(0001)-oriented Mg2ScPd2 surface in P-3m1, trigonal, film thickness 11.0 Å by r²SCAN -> surface energy per unit area 0.82 J/m²
(110)-oriented beta-Ni2P2O7 surface, film thickness 14.9 Å by BEEF-vdW (remark: not the ground state; doubtful: it includes the strain energy of another functional's geometry) -> surface energy per unit area 0.38 J/m²
(001)-oriented SmOF surface in Pnma, orthorhombic, film thickness 3.4 Å by MACE-MPA-0+D3(BJ) (machine-learned potential) -> surface energy per unit area 0.82 J/m²
(010)-oriented Ga3Al2P4Sb surface in Cm, monoclinic, film thickness 7.9 Å by HSE -> surface energy per unit area 0.77 J/m²
CuPS in Pnma, (010) surface, 8.8 Å film by HSE (remark: doubtful: it includes the strain energy of another functional's geometry) -> surface energy per unit area 0.54 J/m²
(100)-oriented WPt4Cu3 surface in I4/mmm, tetragonal, film thickness 3.9 Å by BEEF-vdW (remark: doubtful: it includes the strain energy of another functional's geometry) -> surface energy per unit area 1.80 J/m²
(100)-oriented Mn2Ga5 surface in P4/mbm, tetragonal, film thickness 8.7 Å by HISS (remark: doubtful: it includes the strain energy of another functional's geometry) -> surface energy per unit area 0.78 J/m²
(100)-oriented SrSiAs2O8 surface in C2/m, monoclinic, film thickness 3.9 Å by GGA-PBEsol -> surface energy per unit area 1.67 J/m²
(100)-oriented FePtCu surface in Imm2, orthorhombic, film thickness 4.0 Å by AM05 (remark: doubtful: it includes the strain energy of another functional's geometry) -> surface energy per unit area 2.60 J/m²
(111)-oriented Sc6Sn2N surface in Fm-3m, cubic, film thickness 10.3 Å by GGA-PBEsol -> surface energy per unit area 1.25 J/m²
Ti2Co in I4/mcm, (100) surface, 5.8 Å film by r²SCAN+rVV10 -> surface energy per unit area 2.64 J/m²
Y2AgSe in Cmcm, (001) surface, 6.2 Å film by MS-PBEl (remark: doubtful: it includes the strain energy of another functional's geometry) -> surface energy per unit area 0.98 J/m²